Compound; Space group; System; Theory; Remark; Result
InSb; -; I_Sb center, in the growth that favours it most, with chemical potentials relative to the elements of -1.06 eV for I and -0.41 eV for Sb; r2SCAN+rVV10 with HSE06 band edges + a hydrogenic model with r2SCAN's band mass; "an unsure finite-size correction; not checked against measurements"; "formation energy at the VBM for charge state +1 0.72 eV; formation energy at the VBM for charge state 0 1.08 eV"
the reaction Rh(C2H4)2(acac)* → Rh(CH3C(O)CHC(CH2)O)(C2H4)2* + H* on Rh(111) precovered with 5.1 C2H5 per nm²; -; 1.57 nm² cell, acac: acetylacetonate; harmonic transition-state theory on optB88-vdW//rev-vdW-DF2; "the same calculation in rev-vdW-DF2 missed its lab check on clean surfaces' barriers; the barrier may be too high, as the path starts above the reactants' lowest state; may be too fast, as any rise to the separated fragments isn't counted"; "log10(k_1/s⁻¹), forward step, T = 200 °C -3.1; log10(k_1/s⁻¹), forward step, T = 300 °C -0.5; log10(k_1/s⁻¹), forward step, T = 400 °C 1.3; base-10 logarithm of the reaction probability per incident gas molecule at 300 °C, if not blocked by the layer -10.3"
Ir(111), with a quarter layer of O in fcc hollows (2×2); -; "Cl atom (bonded to Nb, and to Ir of the surface; one of 2 alike) of intact adsorbed NbCl5, coverage 0.98 per nm²"; r2SCAN ΔSCF on r2SCAN+rVV10 geometries; "its lab check passed, but had no case like this; partly dissociated, with a bond stretched by over 18%; at best metastable, as a reacted form is lower; a bond of the surface opens"; E_B(Cl 2p3/2) (E_F = 0, calibrated to one experimental line) 197.74 eV
stibnite Sb2S3; Pnma; Y on Sb's site, on the 4c site with 5 S neighbours at a mean 2.70 Å; HSE06; "a lower state may be missing; the carriers may be the host's own"; "transition level ε(0/+2) measured from the VBM 0.44 eV; transition level ε(0/+2) measured down from the CBM 1.40 eV; transition level ε(-2/0) measured from the VBM 1.47 eV; transition level ε(-2/0) measured down from the CBM 0.37 eV"
bare Al(111); -; reaction Si2H6 → SiH3* + SiH3* (dissociative adsorption), 1.10 nm² cell; r2SCAN+rVV10; not checked against measurements; "E_ads before reaction (negative = bound) -0.29 eV; reaction energy at the most stable site found, from separated reactants to product -0.35 eV"
rutile GeO₂; P4₂/mnm; As_Ge-Si_Ge pair, charge 0, spin 1/2, about C2v symmetry, nucleus: Ge with 6 O at 1.86 to 1.91 Å, 3.48 Å from the atom with the most spin, mean of 2 alike; DD-PBE0 on HSE06 geometries; "this charge is never the stable one; the isotropic part lacks core polarization"; "a_iso(⁷³Ge) -17.0 MHz; uniaxial part (A∥ − A_iso)/2 of the Ge-73 hyperfine tensor -0.28 MHz"
α-quartz SiO2; P3221; Zr on Si's site next to a vacancy of Si, net spin 0 μB at charge -2 and 1 μB at charge -3, in a metastable form at charge -2; HISS; "it has rearranged away from the named sites; the same atoms are lower as another defect; a lower electronic state was found; one charge is never the lowest (negative U); an unsure charge correction; other motions may carry the capture; one vibration describes it poorly; such barriers missed their lab check, and real ones can be far lower"; Marcus activation energy for hole capture by the defect in charge state -3 0.08 eV
pristine Cu(100); -; ordered monolayer of the amine C10H6F17N (R-NH2 → RNH2*, R = 1H,1H,2H,2H-perfluorodecyl), 2.25 molecules per nm², 1 per cell; BEEF-vdW on rev-vdW-DF2 geometries; "this kind of calculation missed its lab check; such changes were mostly too negative"; change in work function after coating (Δφ) -0.90 eV